Formula, Method, Remark, Calculated Tauc optical gap [eV], Refractive index (633 nm)
67.9HfO2·23.5Ta2O5·8.6SiO2 glass, r²SCAN with HSE06's shift, a learned potential made the glass, 4.954, 2.055
61.9TiO2·27.6BaO·7.7Nb2O5·2.8Ga2O3 glass, r²SCAN with HSE06's shift, a learned potential made the glass, 4.338, 2.103